Al in Fm-3m, cleavage through a sheet of La on Al sites in the (111) plane, 3.63 La per nm² or 1 per 4 primitive cells of the plane, neutral cell, cut between atomic planes 2.30 Å apart
functional: DFT-r2SCAN
remark: not checked against measurements; the guests by themselves already part the crystal
Griffith work of fracture after relaxation (both fracture surfaces together): 1.014 J m-2